Computed values

Task: estimate the r2SCAN+rVV10 result for lutetium-doped wurtzite GaN (33.3% of cation sites) ((0001) film at +3% biaxial strain, one quasi-random Ga32Lu16N48 cell, single domain) (remark: not checked against measurements).
Answer: e33 2.52 C/m2, e31 -0.48 C/m2, e15 -0.12 C/m2 and e31,f piezoelectric coefficient of a substrate-clamped film -1.93 C/m2

Q: What does r2SCAN+rVV10 give for scandium-doped wurtzite AlN (33.3% of cation sites) ((0001) film at -2% biaxial strain, one quasi-random Al32Sc16N48 cell, single domain) (remark: not checked against measurements)?
A: The e33 is 1.81 C/m2, the e31 is -0.78 C/m2, the e15 is -0.40 C/m2 and the e31,f piezoelectric coefficient of a substrate-clamped film is -1.72 C/m2.

Q: What does DFT-r2SCAN give for wurtzite AlN with Gd on 8.33% of the cation sites ((0001) film at +3% biaxial strain, one quasi-random Al44Gd4N48 cell, single domain) (remark: not checked against measurements)?
A: The e33 is 2.19 C/m2, the e31 is -0.45 C/m2, the e15 is -0.12 C/m2 and the e31,f piezoelectric coefficient of a substrate-clamped film is -1.32 C/m2.

Q: What does DFT (LDA) give for w-Al0.75Sc0.25N with 6.25% Zr and 2.08% compensating vacancies on the cation sublattice ((0001) film at +3% biaxial strain, one quasi-random Al32Sc12Zr3N48 cell, single domain) (remark: not checked against measurements; functionals disagree widely)?
A: The e33 is 3.91 C/m2.

Task: estimate the DFT-r2SCAN result for Pca2₁ ZrO2 with 3.12% Zn on cation sites, compensated by vacancies on 1.56% of O sites ((111) film at -2% biaxial strain, one quasi-random Zr31ZnO63 cell, single domain, axis 1 the long one and 3 along the polarization as counted from fluorite) (remark: not checked against measurements).
Answer: e33 -1.88 C/m2, e31 -1.49 C/m2, e32 -2.08 C/m2, e15 -0.22 C/m2 and e24 0.71 C/m2

Q: What does DFT-HSE06 give for polar orthorhombic (space group No. 29) ZrO2 with Ge on 3.12% of cation sites and uncompensated V_O on 1.56% of the O sublattice (stress-free, one quasi-random Zr31GeO63 cell, single domain, axis 1 the long one and 3 along the polarization as counted from fluorite) (remark: not checked against measurements)?
A: The e33 is -1.39 C/m2, the e31 is -1.92 C/m2, the e32 is -1.80 C/m2, the e15 is -0.38 C/m2 and the e24 is 0.64 C/m2.

Q: What does r2SCAN+rVV10 give for polar orthorhombic (Pca21) Hf0.5Zr0.5O2 with La on 6.25% of the cation sites and compensating vacancies on 1.56% of the O sites ((001) film at +1% biaxial strain, one quasi-random Hf15Zr15La2O63 cell, single domain, axis 1 the long one and 3 along the polarization as counted from fluorite) (remark: not checked against measurements)?
A: The e33 is -1.81 C/m2, the e31 is -2.15 C/m2, the e32 is -1.82 C/m2, the e15 is -0.46 C/m2 and the e24 is 0.53 C/m2.

Q: What does DFT (LDA) give for Sr and Ti co-doped wurtzite AlN (4.17% and 4.17% of cation sites, respectively) (stress-free, one quasi-random Al44Sr2Ti2N48 cell, single domain) (remark: not checked against measurements)?
A: The e33 is 1.78 C/m2, the e31 is -0.59 C/m2, the e15 is -0.38 C/m2 and the e31,f piezoelectric coefficient of a substrate-clamped film is -1.24 C/m2.

Task: estimate the DFT-HSE06 result for polar orthorhombic (Pca2_1) Hf0.5Zr0.5O2, Y on 6.25% of cation sites, compensating O vacancies on 1.56% of O sites, uncompensated O vacancies on 3.12% of O sites (stress-free, one quasi-random Hf15Zr15Y2O61 cell, single domain, axis 1 the long one and 3 along the polarization as counted from fluorite) (remark: not checked against measurements).
Answer: e33 -1.36 C/m2, e31 -1.36 C/m2, e32 -1.34 C/m2, e15 -0.24 C/m2 and e24 0.53 C/m2

Task: estimate the r2SCAN+rVV10 result for wurtzite GaN carrying Be on the cation sublattice at 4.17% site occupancy and O on the anion sublattice at 4.17% site occupancy (stress-free, one quasi-random Ga46Be2N46O2 cell, single domain) (remark: not checked against measurements).
Answer: e33 0.85 C/m2, e31 -0.30 C/m2, e15 -0.21 C/m2 and e31,f piezoelectric coefficient of a substrate-clamped film -0.50 C/m2

Task: estimate the DFT-PBEsol result for scandium-doped wurtzite GaN (58.3% of cation sites) (stress-free, one quasi-random Sc28Ga20N48 cell, single domain) (remark: not checked against measurements).
Answer: e33 4.34 C/m2, e31 -0.83 C/m2, e15 -0.10 C/m2 and e31,f piezoelectric coefficient of a substrate-clamped film -5.91 C/m2

Task: estimate the r2SCAN+rVV10 result for wurtzite Al0.75Sc0.25N with Gd on 16.7% of the cation sites (stress-free, one quasi-random Al28Sc12Gd8N48 cell, single domain) (remark: not checked against measurements).
Answer: e33 2.34 C/m2, e31 -0.72 C/m2, e15 -0.34 C/m2 and e31,f piezoelectric coefficient of a substrate-clamped film -2.17 C/m2